monoclinic P21/c HfO₂ (001) sandwiched between O-terminated RuO₂(100) electrodes under short-circuit conditions, 8 cation planes thick, clamped to the polar phase's lattice, twofold axis a along the polar phase's long axis, rutile RuO2 strained to fit the film, single domain
functional: LDA on r2SCAN+rVV10 geometries
remark: not checked against measurements; an electrode reconstructed; an interface reacted; an energy is sensitive to spin; an electrode reconstructed in the reference capacitor
energy relative to the same capacitor with a polar film: 4 meV per formula unit
part of the energy relative to the polar capacitor that comes from the two interfaces and the field: 0.49 J/m²